First-principles data

As1 Cl1 Te1 (P6_3mc, hexagonal), uniaxial strain ε = -1.2% along [1-100] | PET-MAD-S 1.6+D3(BJ) (machine-learned potential) | lowest zone-center optical phonon frequency (negative if imaginary): 27.16 1/cm
Zr3Ir6Fe2Co (C2/m) | GGA-PBEsol | average volume per atom: 15 A^3/atom
B1 N1 (Fmm2, orthorhombic), (010) plane strained biaxially by -1% | rev-vdW-DF2 | elastic strain energy: 6.355 meV atom⁻¹ | mean in-plane stress σ∥ (positive = tensile): -11.33 GPa
Mg1 Te3 Zn2 (P-4m2, tetragonal) | GW (G0W0 from r²SCAN) | calculated bandgap energy: 2.8 eV
Ga2 In2 N5 Y1 (Imm2, orthorhombic) | BEEF-vdW | average volume per atom: 15 A^3/atom
Cd2SnGeP4 (I-4), +1.2% biaxial strain in the (100) plane | HSE | average volume per atom: 24 A^3/atom
ordered SnS0.25Se0.25Te0.5 (R3m, rhombohedral) | r²SCAN | lowest zone-center optical phonon frequency (negative if imaginary): 29.19 1/cm
Ag2 K2 S4 Zr1 (C222, orthorhombic) | rSCAN (remark: doubtful: it includes the strain energy of another functional's geometry) | enthalpy of formation: -1.2 eV/atom
Nb2 Pt1 S8 Ti1 (P3m1, trigonal), (0001) plane strained biaxially by +1.2% | r²SCAN+D3(BJ) | average volume per atom: 20 A^3/atom
CuCd2GaSe4 (I-4) | r²SCAN | average volume per atom: 25 A^3/atom
Ag1 Zn2 Zr1 (Fm-3m, cubic) | HSEsol+SOC | calculated bandgap energy: 0.0 eV
Ge2 Ru3 Ta1 (P4/mmm, tetragonal), uniaxial strain ε = +1.6% along [001] | HSEsol | lowest zone-center optical phonon frequency (negative if imaginary): 67.16 1/cm
ordered Sr0.5Ca1.5Zn3Ga (R3m, rhombohedral) | GGA-PBEsol | enthalpy of formation: -0.3 eV/atom
Cd3PBrI2 (Pm) | MACE-MPA-0+D3(BJ) (machine-learned potential) | enthalpy of formation: -0.6 eV/atom
ScAlN2 (R-3m), at 5 GPa | GGA-PBEsol | average volume per atom: 10 A^3/atom
Ag2 Pb1 Te4 Zn1 (I-4, tetragonal) | SevenNet-l3i5 (machine-learned potential) | incompressibility: 31 GPa
Ag1 Au2 Cu1 In8 (I4/mmm, tetragonal) | MACE-MPA-0 (machine-learned potential) | speed of sound (shear waves, polycrystal): 1.391 km s⁻¹ | Debye temperature from elastic constants: 161.0 K
C1 In1 Pd3 (Pm-3m, cubic) | SevenNet-l3i5 (machine-learned potential) | enthalpy of formation: 0.0 eV/atom
Ba3 Hf2 O9 Ti1 (P-3m1, trigonal) | r²SCAN | average volume per atom: 14 A^3/atom
perovskite GdScO3, uniaxial strain ε = +2% along [100] | GGA-PBEsol | net magnetization: 1.4 μB/atom
HgGa4Sb4S (R3m) | DFT-LDA (remark: doubtful: it includes the strain energy of another functional's geometry) | enthalpy of formation: -0.2 eV/atom
Cu1 Pd1 (P4/mmm, tetragonal), lattice fixed to that of AuCu | AM05 | lowest zone-center optical phonon frequency (negative if imaginary): 146.8 1/cm
Cu3 P1 S4 (Pmn2_1, orthorhombic), +1.6% biaxial strain in (001), no Poisson relaxation | r²SCAN | lowest zone-center optical phonon frequency (negative if imaginary): 67.20 1/cm
Co2PdNi2 (C2/m) | optB86b-vdW | mean density of states in a window of roughly ±0.2 eV centred on EF: 1.152 states/eV per atom | spin polarization near the Fermi level: -74.74 % | maximum local spin moment: 1.724 μ_B
full-Heusler VRu2Si, 10 GPa | r²SCAN (remark: not the ground state) | lowest zone-center optical phonon frequency (negative if imaginary): 274.3 1/cm
Ge1 Ti1 Zr1 (I4/mmm, tetragonal) | GGA-PBEsol | mean density of states in a window of roughly ±0.4 eV centred on EF: 0.915 states/eV per atom | highest Γ-point phonon frequency of the simulation cell: 322.6 1/cm
ordered Mg0.5Zn0.5O (P3m1, trigonal), uniaxial strain ε = +3% along [0001] | GGA-PBEsol | elastic strain energy: 3.606 meV atom⁻¹ | axial stress under uniaxial loading (tensile positive): 3.770 GPa
BaCaAg2As2 (P-3m1), -1% biaxial strain in the (11-20) plane | LDA+SOC | elastic strain energy: 1.716 meV atom⁻¹ | mean in-plane stress σ∥ (positive = tensile): -1.206 GPa
Mg1 Rh1 Sc1 (I4mm, tetragonal) | r²SCAN+rVV10 | enthalpy of formation: -0.6 eV/atom
Cd3 Se2 Te1 (P3m1, trigonal), (0001) plane strained biaxially by +1.5% | rSCAN | average volume per atom: 31 A^3/atom
Co1 Fe4 Ni1 (P2/m, monoclinic) | r²SCAN | mean density of states in a window of roughly ±0.4 eV centred on EF: 0.714 states/eV per atom | spin polarization near the Fermi level: -63.35 % | maximum local spin moment: 2.967 μ_B
Co2 Pt1 Si2 (P4/mbm, tetragonal) | GGA-PBEsol | incompressibility: 245 GPa